Simulation summary

amorphous phase of InGaZnO$_4$ (270 K/ps quench), O atom (neighbours Zn at 1.97 Å (which has 4 O), Zn at 1.99 Å (4 O), In at 2.16 Å (4 O), Zn at 2.24 Å (4 O); 4.4 Å from the defect) at an O vacancy holding one H (charge 0; as H on metal; the missing O was bonded to 1 In and 2 Ga; nearest metals Ga at 1.7 Å, Ga at 1.7 Å, Zn at 2.9 Å, In at 3.4 Å and Zn at 3.5 Å)
functional: HSE06 on r²SCAN geometries
remark: not checked against measurements; a learned potential made the glass; this form is never the stable one in HSE06
isotropic ¹⁷O hyperfine coupling: -73.0 MHz
principal ¹⁷O hyperfine value (smallest in size): -54.0 MHz
principal ¹⁷O hyperfine value (middle in size): -54.0 MHz
principal ¹⁷O hyperfine value (largest in size): -110 MHz

amorphous InGaZnO_x (In/Ga/Zn molar ratio 1/1/2), O atom (neighbours Zn at 1.91 Å (which has 3 O), Zn at 1.94 Å (4 O), Zn at 2.01 Å (4 O), Zn at 2.14 Å (4 O); 3.49 Å from the defect) at an O vacancy holding one H (charge 0; as H on metal; the missing O was bonded to 2 In and 2 Zn; nearest metals In at 2.0 Å, Zn at 2.1 Å, In at 2.2 Å, Zn at 2.2 Å and Zn at 3.5 Å)
functional: HSE06 on r²SCAN geometries
remark: not checked against measurements; a learned potential made the glass; this form is never the stable one in HSE06
isotropic ¹⁷O hyperfine coupling: -23.3 MHz
principal ¹⁷O hyperfine value (smallest in size): -16.6 MHz
principal ¹⁷O hyperfine value (middle in size): -16.7 MHz
principal ¹⁷O hyperfine value (largest in size): -36.6 MHz

amorphous In-Ga-Zn oxide (In:Ga:Zn = 1:3:2), O atom (neighbours Ga at 1.84 Å (which has 3 O), Ga at 1.88 Å (4 O), Zn at 2.02 Å (4 O); 3.26 Å from the defect) at an O vacancy with one H 3.9 Å away (charge 0; as H on metal; the missing O was bonded to 2 Ga and 1 Zn; the metals nearest to the vacant site are Zn at 1.4 Å, Ga at 1.9 Å, Ga at 2.3 Å, Zn at 3.1 Å and Zn at 3.7 Å)
functional: HSE06 on r²SCAN geometries
remark: not checked against measurements; a learned potential made the glass; this form is never the stable one in HSE06
isotropic ¹⁷O hyperfine coupling: -34.0 MHz
principal ¹⁷O hyperfine value (smallest in size): -23.4 MHz
principal ¹⁷O hyperfine value (middle in size): -23.8 MHz
principal ¹⁷O hyperfine value (largest in size): -54.9 MHz

amorphous Ga-Zn mixed oxide with a molar Ga-to-Zn ratio of 2:1, O atom (neighbours Ga at 1.83 Å (which has 4 O), Ga at 1.86 Å (3 O), Zn at 2.09 Å (5 O); 3.73 Å from the defect) at an O vacancy holding one H (charge 0; as H on metal; the missing O was bonded to 2 Ga and 1 Zn; nearest metals Ga at 1.8 Å, Ga at 2.0 Å, Zn at 2.4 Å, Ga at 3.6 Å and Ga at 3.6 Å)
functional: DFT (r2SCAN)
remark: not checked against measurements; a learned potential made the glass; it may ionize in a larger cell; this form is never the stable one in HSE06
isotropic ¹⁷O hyperfine coupling: -84.0 MHz
principal ¹⁷O hyperfine value (smallest in size): -72.0 MHz
principal ¹⁷O hyperfine value (middle in size): -73.0 MHz
principal ¹⁷O hyperfine value (largest in size): -107 MHz